Compound  Space group  System  Method  Remark  Result
Ga₂Al₄N₃P₃  #8  -  DFT (PBEsol)  -  computed energy gap between occupied and unoccupied states 0.151 eV
CdRhF₆  #148  neutral interstitial O atom, supercell size: 32 atoms  HSE06 hybrid DFT  -  computed energy gap between occupied and unoccupied states 2.204 eV; net magnetic moment of the simulation cell (spin only) 4 μ_B; largest single-site spin moment (m_max) 0.688 μ_B
K2CdSn  Cmcm  In substituting for Cd, 1 in 8  HSE06 hybrid DFT  -  computed energy gap between occupied and unoccupied states 0.000 eV
SrV₂O₅  #11  -  DD-r2SCANH  -  computed energy gap between occupied and unoccupied states 3.042 eV; largest single-site spin moment (m_max) 0.792 μ_B
epsilon-InSe  P-6m2  Sr substituting for In (site 2 of 2), 1 in 16  rVV10  doubtful: the moment doesn't fit the electron count, so bands are partly filled on this k-mesh  computed energy gap between occupied and unoccupied states 0.000 eV
HfSnS₂Se₂  #164  Sb substituting for Sn, site fraction 1/4  HSE06+D3(BJ)  -  computed energy gap between occupied and unoccupied states 0.000 eV
thortveitite (Sc2Si2O7)  C2/m  Re substituting for Sc, 1 in 8  DD-RSH-CAM  -  computed energy gap between occupied and unoccupied states 4.462 eV; net magnetic moment of the simulation cell (spin only) 2 μ_B; largest single-site spin moment (m_max) 1.313 μ_B
scheelite-type YVO4  I41/a  Au substituting for V, 1 in 4  GW (G0W0 from r2SCAN)  -  computed energy gap between occupied and unoccupied states 1.182 eV
InSiTe₃  #162  B substituting for Si, site fraction 1/6  rVV10  -  computed energy gap between occupied and unoccupied states 0.000 eV
In₃Ga₂P₂Sb₃  #5  -  vdW-DF2  -  computed energy gap between occupied and unoccupied states 0.110 eV
Mg₂Zn₅O₇  #12  Ag substituting for Zn (site 1 of 3), site fraction 1/15  HSE06 hybrid DFT  -  computed energy gap between occupied and unoccupied states 1.720 eV; net magnetic moment of the simulation cell (spin only) 1 μ_B; largest single-site spin moment (m_max) 0.489 μ_B
Cu₂CdSnS₂Se₂  #5  As substituting for Se, site fraction 1/8  r2SCAN+SOC  -  computed energy gap between occupied and unoccupied states 0.000 eV